Simulation summary

[RPBE] Cu (Fm-3m, no. 225), periodically ordered alloy containing 1 Pb_Cu per 16 Cu lattice sites, neutral Cu15Pb cell of symmetry Im-3m, in tension along [110], other stresses relaxed (remark: not checked against measurements; earlier instabilities weren't tested): tensile σ_ideal (first true-stress peak) = 3.11 GPa, nominal tensile strain at the stress maximum = 6.9 %, Δσ_ideal/σ_ideal(pure host) = -29.9 %